Crystal	Symmetry	System	Functional	Calculated E$_{g}$^dir [eV]
Sc$_{2}$AlBN$_{4}$	Cm, no. 8	at the lattice parameters of Ga$_{2}$AlBN$_{4}$	DFT-PBE	2.036
In$_{2}$Ga$_{2}$SSe$_{3}$	P3m1, no. 156	+1.5% (0001) biaxial strain	HSE06@PBE	0.946
Mg$_{3}$Y$_{2}$As$_{4}$	P-43m, no. 215	+1.5% (001) biaxial strain	DFT-PBE	1.651
CaCuP	P63/mmc	+1.5% biaxial strain in the (0001) plane	DFT-r2SCAN	1.186
In$_{3}$Al$_{2}$Sb$_{5}$	C2, no. 5	at the lattice parameters of Ga$_{3}$Al$_{2}$Sb$_{5}$	PBE+D3(BJ)	1.130
GeHf$_{3}$O$_{8}$	C2, no. 5	-	HSE03	5.804
Zn$_{2}$SSe	R3m, no. 160	-0.8% [0001] uniaxial strain	HSE06@PBE	2.621
SrPbZrTiO$_{6}$	Pmm2, no. 25	-	DFT (LDA)	2.784